Relaxed structures from a DFT study of N on O's site near the interface of amorphous HfO2 on amorphous InGaZn4O7

They can include metastable forms and reference structures, such as a clean host or a free molecule. Learned potentials proposed many of the starting structures, and made any amorphous part.

A periodic cell (Ga22Hf80In22NO313Zn88, charge +2, net moment 1 μB), relaxed in HSE06:
526
Lattice="11 11 0 -11 11 0 0 0 26.5684" pbc="T T T"
O 4.393 8.643 0.027
O 3.211 17.492 0.372
O 2.983 6.46 0.607
O 0.062 7.148 0.6
O 0.146 17.776 0.717
O -4.442 8.899 0.815
O 6.815 8.937 0.847
In 1.593 2.504 0.893
O -1.323 9.496 0.934
In 1.584 13.41 0.906
O -1.14 20.361 0.943
Zn 0.199 21.771 1.04
Zn -3.655 7.11 1.136
Zn -8.1 8.338 1.115
Zn 0.096 10.82 1.08
Zn -3.585 18.093 1.091
O -9.002 10.02 1.181
Zn 2.854 8.377 1.326
O 1.875 10.004 1.287
O -4.78 16.573 1.343
O 1.328 4.473 1.433
O -4.767 5.52 1.379
Zn 5.951 12.752 1.411
Zn -5.083 12.865 1.43
In 8.053 10.44 1.506
In -3.124 10.46 1.533
O 5.196 10.948 1.493
O -5.708 10.995 1.519
O 1.63 15.391 1.522
Zn 4.436 6.006 1.929
Zn 4.439 16.984 1.867
O -0.047 1.561 1.965
Zn -7.592 11.079 2.08
O -0.1 12.591 2.053
Zn -0.809 7.904 2.227
Zn 3.352 11.002 2.154
O 7.914 12.366 2.217
O -3.178 12.41 2.263
Zn -0.722 18.811 2.308
Zn 5.598 9.142 2.444
O -8.314 12.841 2.513
O 2.67 12.787 2.546
O -6.822 7.848 2.628
Zn -5.482 9.189 2.556
O 5.432 14.174 2.586
O -5.596 14.262 2.638
Ga -1.636 2.321 2.732
O -2.071 4.075 2.705
Zn -4.051 4.306 2.736
O -2.088 15.092 2.719
Zn -4.062 15.377 2.727
O -2.561 7.239 2.792
O 4.244 7.842 2.757
Ga -1.699 13.324 2.78
O -2.513 18.204 2.78
Zn 1.485 5.18 3.195
Zn 1.517 16.161 3.27
O -3.928 9.92 3.545
O 7.097 9.925 3.533
O 3.464 5.469 3.602
O 3.513 16.471 3.578
Zn 1.024 1.835 3.742
O 0.119 6.48 3.675
In 3.774 14.198 3.74
O 0.162 17.468 3.717
Zn 1 12.846 3.77
In -7.245 14.245 3.787
O -0.691 9.138 3.94
O -6.959 10.488 3.931
O 4.005 10.516 3.996
O -0.651 20.122 3.962
In -1.959 5.682 4.134
In -1.964 16.671 4.163
O 1.742 3.545 4.414
Zn -5.193 11.237 4.384
Zn 5.799 11.176 4.385
Ga 3.737 18.167 4.383
O -0.977 1.83 4.463
Ga 3.714 7.142 4.467
Zn -2.754 8.664 4.458
Zn 8.247 8.668 4.452
O -1.029 12.843 4.512
O 1.777 14.529 4.454
O -3.901 4.841 4.634
O 2.22 8.328 4.6
O 2.25 19.332 4.607
Zn -0.83 10.908 4.741
Zn 10.182 10.899 4.739
O -3.915 15.856 4.65
Ga 0.436 7.905 4.808
Ga 0.474 18.899 4.851
O 5.026 13.05 5.045
O -9.66 11.295 5.098
O 1.298 11.284 5.115
O -5.998 13.047 5.054
Ga -8.2 10.032 5.163
Ga 2.76 10.019 5.192
O -5.887 7.457 5.535
Zn -4.638 14.339 5.521
Zn 6.375 14.335 5.527
O 5.08 7.408 5.639
O -2.731 7.162 5.676
O -2.72 18.173 5.672
Zn 1.013 4.647 5.931
O -0.981 4.92 5.86
O -0.986 15.915 5.881
Zn 1.007 15.619 5.968
Zn -1.43 3.017 6.084
Zn -4.498 6.135 6.055
O -2.095 10.382 6.108
O 8.913 10.387 6.103
Zn -1.449 14.017 6.117
Zn -4.491 17.128 6.098
O -4.956 10.843 6.348
O 2.274 6.008 6.419
O 6.035 10.829 6.361
O 2.243 16.992 6.453
O 0.056 7.896 6.59
O 0.059 18.899 6.617
Ga 1.203 1.318 6.67
Zn -5.623 8.975 6.743
Ga 1.194 12.307 6.683
O -3.236 13.393 6.743
O 7.787 13.386 6.72
Zn 5.362 8.971 6.764
Zn -6.322 12.256 6.792
Zn 4.678 12.263 6.773
O 0.45 2.95 6.921
O 3.355 9.546 6.889
O -7.594 9.609 6.864
Ga -3.3 11.485 6.948
Ga 7.698 11.483 6.944
O 0.438 13.934 6.944
O -5.655 15.5 6.902
O 5.366 15.536 6.893
In -1.552 6.528 7.332
In -1.557 17.538 7.338
Zn -0.825 9.528 7.378
O 2.861 12.127 7.432
O -8.145 12.153 7.445
Zn -0.822 20.54 7.388
Zn 3.677 5.246 7.516
Zn 3.676 16.231 7.5
O 0.128 0.257 7.72
Zn 1.899 7.52 7.663
O 0.132 11.236 7.733
Zn 1.854 18.471 7.718
O -3.356 5.494 8.015
O -3.381 16.508 7.989
O -4.668 8.31 8.345
O 6.342 8.318 8.357
In -4.438 14.648 8.443
In 6.577 14.655 8.443
Ga -8.318 10.427 8.468
Ga 2.671 10.418 8.481
O -5.749 12.997 8.512
O 5.263 13.008 8.492
Zn 0.652 3.876 8.722
O -0.311 5.564 8.745
O 7.706 11.234 8.75
Zn 0.646 14.864 8.742
O -0.297 16.571 8.73
O -1.615 8.359 8.762
O -3.297 11.227 8.752
O -1.605 19.372 8.772
O 1.479 20.049 8.835
O 2.61 4.114 8.946
O 3.506 6.861 8.896
O 1.476 9.034 8.853
O 2.611 15.1 8.934
O 3.496 17.86 8.896
Zn -7.679 13.322 9.224
Zn 3.33 13.313 9.213
Ga 0.256 0.905 9.451
Zn -6.369 8.333 9.461
Zn 4.63 8.339 9.47
Ga 0.252 11.888 9.462
In -4.253 6.438 9.621
O -6.801 10.227 9.61
O 4.202 10.234 9.609
Zn -5.256 11.513 9.631
Zn 5.75 11.525 9.625
In -4.272 17.449 9.607
O -0.291 2.576 9.819
In -3.3 9.318 9.805
In 7.709 9.328 9.81
O -8.952 11.723 9.843
O 2.05 11.729 9.842
O -0.316 13.557 9.811
O 5.368 15.871 10.038
O -5.637 15.878 10.052
In -0.068 8.915 10.303
In -0.048 19.951 10.317
O -0.882 10.843 10.397
O 10.118 10.876 10.404
Zn -2.739 12.335 10.426
Zn 8.271 12.336 10.444
O -3.639 14.098 10.4
O 7.379 14.101 10.415
In 3.315 5.482 10.484
Ga -0.732 5.898 10.477
In 3.325 16.471 10.465
Ga -0.723 16.927 10.457
O -2.576 6.098 10.9
O -4.935 7.971 10.853
O 6.072 7.984 10.856
O -2.573 17.116 10.859
O 4.09 13.061 11.04
O 0.504 7.107 11.091
O -4.089 10.962 11.099
O 6.916 10.972 11.097
O -6.931 13.067 11.057
O 0.526 18.121 11.063
Zn -5.432 14.322 11.382
Zn 5.587 14.319 11.373
O -2.079 8.844 11.494
In -7.68 10.963 11.539
In 3.327 10.964 11.54
O -2.056 19.869 11.499
Zn -2.575 15.259 11.6
Zn -2.583 4.25 11.664
O -0.587 4.539 11.733
O -0.582 15.545 11.688
Zn -0.239 2.612 11.777
Zn -0.245 13.615 11.77
O -9.416 9.78 11.931
O 1.594 9.787 11.939
O 2.29 4.597 12.101
O 3.707 6.907 12.08
O 2.293 15.585 12.067
O 3.72 17.878 12.098
Zn 2.044 7.936 12.18
Zn -1.608 10.601 12.242
Zn 2.063 18.933 12.172
Zn 9.407 10.615 12.268
O -1.93 12.588 12.29
O 9.08 12.596 12.325
Zn -8.259 13.664 12.411
Zn 2.756 13.661 12.386
Zn -2.712 18.383 12.523
Zn -2.706 7.372 12.562
Ga -5.828 7.939 12.56
Ga 5.159 7.954 12.553
O -6.303 9.716 12.58
O 4.717 9.736 12.588
Zn -4.658 10.785 12.943
O 1.031 12.806 12.941
O 1.015 1.817 12.984
Zn 6.372 10.794 12.95
Zn 0.535 5.449 13.094
Zn 0.555 16.443 13.052
O -5.881 15.008 13.178
O 5.148 15.01 13.162
O -4.469 7.04 13.444
O 6.534 7.057 13.415
O -7.28 11.923 13.47
O 3.732 11.933 13.46
O -2.853 15.096 13.52
O -2.826 4.106 13.595
Zn 3.486 16.124 13.589
Zn 3.454 5.098 13.652
Zn 1.022 10.839 13.675
Zn -9.955 10.852 13.695
O 1.377 7.119 13.801
O -4.49 12.619 13.777
O 6.545 12.627 13.79
Ga -2.762 13.268 13.844
O -1.454 17.648 13.836
O 1.381 18.112 13.778
O -1.463 6.662 13.909
O -0.826 9.965 13.884
Ga 8.275 13.274 13.899
Zn -4.54 16.107 13.941
O -0.804 20.983 13.918
Zn -4.525 5.093 13.995
O -3.877 9.615 14.313
O 7.173 9.626 14.305
Zn -0.278 19.11 14.315
O 2.929 3.187 14.412
Zn -0.268 8.124 14.353
O 2.95 14.201 14.387
Zn -6.937 10.262 14.624
Zn 4.058 10.262 14.606
O -0.091 15.231 14.581
O -0.086 4.276 14.668
Hf -6.216 13.236 14.692
Hf 4.805 13.25 14.663
O -6.5 8.225 14.761
O 4.498 8.221 14.751
O -8.827 9.722 14.889
O 2.165 9.725 14.894
Hf 1.121 13.668 14.937
Hf 1.099 2.674 14.984
O -1.739 12.52 15.173
O 9.313 12.566 15.239
Hf -1.758 16.221 15.261
Hf -1.742 5.261 15.367
Hf 2.565 7.721 15.437
Hf 8.751 10.341 15.418
Hf -2.291 10.352 15.375
O 3.11 16.759 15.404
Hf 2.568 18.711 15.425
O 3.084 5.761 15.465
Hf 6.519 7.873 15.511
O -3.757 5.918 15.633
Hf -4.528 7.868 15.559
O -10.037 11.85 15.623
O 0.935 11.847 15.582
O -3.758 16.9 15.57
O -6.25 11.706 16.047
O 4.745 11.721 16.03
O 5.108 14.787 16.029
O -2.567 8.371 16.131
O -5.93 14.777 16.062
O 0.62 18.985 16.132
O -2.523 19.347 16.093
O 0.626 7.974 16.188
O -2.861 14.748 16.192
O -2.831 3.787 16.279
O 7.512 11.507 16.546
O -0.789 10.015 16.625
O -3.493 11.472 16.579
O -0.794 21.015 16.734
O 1.818 3.287 16.805
Hf 1.275 10.268 16.843
O 1.796 14.279 16.758
Hf -9.711 10.254 16.859
O 5.421 6.618 17.009
O 5.886 9.15 17.002
O -1.24 16.989 17.017
Hf 3.369 4.623 17.13
O -5.621 6.618 17.057
O -5.154 9.121 17.076
Hf 3.345 15.598 17.057
O -1.221 6.053 17.162
O -8.108 8.78 17.18
O 2.895 8.786 17.203
Hf -2.3 13.086 17.22
Hf 8.681 13.104 17.292
Hf -4.405 15.756 17.342
Hf -4.438 4.768 17.39
Hf -0.959 8.075 17.467
Hf -0.894 18.966 17.463
Hf 5.823 11.12 17.645
Hf -5.181 11.08 17.69
O -0.768 14.492 18.011
O -0.753 3.543 18.127
O -9.085 11.643 18.14
O 1.926 11.677 18.064
Hf -6.576 7.957 18.225
Hf 4.502 7.976 18.159
O 2.9 17.215 18.215
O -0.834 1.09 18.306
O 2.993 6.263 18.317
O -0.889 12.03 18.309
O -3.736 13.925 18.353
O 7.245 13.999 18.415
Hf 0.928 2.301 18.505
Hf 0.888 13.278 18.473
O -6.097 15.337 18.493
O 4.835 15.3 18.458
O 0.437 20.253 18.612
O 0.277 9.42 18.655
O -3.301 16.889 18.722
O -3.356 5.89 18.812
O -2.242 19.712 18.885
O -2.294 8.666 18.951
O -6.352 9.937 19.018
O 4.752 9.912 18.973
O -3.534 11.316 19.044
O 7.526 11.488 18.98
O 2.357 3.846 19.149
O 2.289 14.781 19.114
Hf -1.425 16.098 19.112
O 0.131 17.654 19.111
Hf -1.459 5.138 19.192
O -5.898 12.544 19.232
O 5.056 12.522 19.194
O 0.321 6.893 19.355
Hf 9.309 10.668 19.504
Hf -1.671 10.611 19.573
O 5.62 7.438 19.833
O -5.475 7.433 19.911
Hf 1.793 16.69 19.935
Hf 1.88 5.729 20.027
Hf 4.143 14.245 20.024
Hf -6.788 14.293 20.068
Hf -3.327 18.657 20.206
Hf -3.413 7.614 20.276
Hf -3.778 13.031 20.34
Hf 1.05 8.8 20.365
Hf 7.199 13.104 20.402
O -2.324 14.638 20.403
O 2.748 18.616 20.449
Hf 1.132 19.937 20.38
O 0.725 2.081 20.531
O -2.344 3.702 20.463
O 0.655 12.961 20.498
O 2.398 10.324 20.639
Hf 4.358 11.008 20.554
Hf -6.609 11.082 20.607
O -0.033 4.715 20.724
O 2.737 7.577 20.687
O -0.023 15.629 20.68
O -1.983 6.44 20.92
O -8.539 10.345 20.921
O -2.022 12.117 20.875
O 9.001 12.206 20.909
O -2.002 17.404 20.879
O -0.084 21.527 20.888
O -0.153 10.337 21.064
O -5.087 14.496 21.097
O 5.838 14.619 21.067
O 3.413 15.924 21.074
O 3.509 4.955 21.231
O 8.341 9.642 21.186
O 3.344 12.693 21.215
O -7.639 12.774 21.203
O -2.72 9.464 21.322
O 6.153 11.564 21.403
Hf -0.872 2.822 21.514
O -4.812 11.568 21.478
Hf -0.945 13.718 21.53
Hf 4.715 7.434 21.681
Hf -6.498 7.568 21.711
O -6.177 9.527 21.874
O 4.772 9.47 21.875
Hf 1.606 11.757 21.889
O -0.051 19.119 21.893
Hf -9.351 11.869 22.017
O -0.017 8.016 22.083
O 6.806 7.983 22.117
O -4.361 7.77 22.201
O 1.383 17.063 22.234
O 1.378 5.919 22.346
Hf -0.754 5.949 22.422
Hf -0.768 16.825 22.357
Hf -4.29 9.967 22.612
Hf 6.672 10.037 22.628
Hf 9.866 10.226 22.634
O 5.717 5.963 22.701
O -3.216 13.543 22.676
O 7.527 13.61 22.7
Hf -1.034 9.949 22.913
O 1.652 14.231 22.938
O -0.216 1.264 22.956
O 1.638 3.041 23.002
O -0.172 12.143 22.963
Hf -4.468 15.13 22.956
Hf 6.411 15.18 22.981
Hf 2.884 15.703 22.999
Hf 2.819 4.569 23.113
O 1.566 9.788 23.094
O 4.753 17.068 23.078
O -0.833 4.037 23.186
O -0.759 14.939 23.158
O -3.03 5.58 23.307
O 0.995 20.964 23.335
O 3.585 7.408 23.383
Hf 1.57 7.739 23.448
O -7.763 8.096 23.387
O 8.207 11.141 23.41
O -2.755 16.56 23.371
O -2.705 10.916 23.538
Hf 1.252 18.862 23.482
O 4.543 14.499 23.628
O -6.42 14.583 23.63
N -2.226 19.668 23.72
O -2.076 8.334 23.849
O -8.278 11.738 23.797
O 2.326 12.045 23.882
Hf -3.887 18.103 24.114
Hf -3.736 7.226 24.262
O -5.311 11.704 24.35
O 5.653 11.675 24.284
O -0.303 17.715 24.263
O 6.149 8.966 24.442
O -0.005 6.757 24.491
O -4.866 8.967 24.453
Hf 0.507 13.502 24.513
Hf 0.369 2.447 24.622
Hf -3.236 12.548 24.61
Hf 7.594 12.582 24.643
O 2.413 16.89 24.643
O -1.438 20.347 24.592
O 2.48 5.648 24.809
O -0.23 9.803 24.85
Zn -1.937 4.181 24.901
Hf 4.026 12.944 24.88
Hf -6.894 12.99 24.891
O -3.808 14.638 24.941
Zn -1.867 15.233 24.872
Hf -6.951 7.101 25.044
O 7.154 14.682 24.979
Hf 1.845 10.453 25.11
O -1.468 13.16 25.113
O -1.572 2.129 25.15
O 5.668 6.215 25.301
O 2.094 8.395 25.304
Hf -8.852 10.379 25.262
O -5.206 6.253 25.402
Hf 3.911 7.149 25.433
O 1.14 19.539 25.44
O 2.279 2.892 25.569
O 2.363 14.116 25.645
O -0.099 4.168 25.719
Hf -1.015 8.155 25.716
O -0.019 15.203 25.689
O 3.659 11.1 25.82
O -7.141 8.929 25.927
O -10.208 11.751 25.916
O -2.664 17.939 25.888
Hf -0.879 18.832 25.907
O -2.652 7.039 26.003
Hf 5.561 10.218 26.02
Hf -5.463 10.299 26.001
O -7.27 11.398 26.108
O 0.821 11.964 26.09
O -3.67 11.354 26.259
O 7.29 11.375 26.287
Zn 5.952 15.431 26.338
Zn -5.011 15.478 26.276
Hf 1.107 5.643 26.37
O 5.127 13.639 26.386
O -5.882 13.763 26.433
Hf 1.365 16.417 26.426
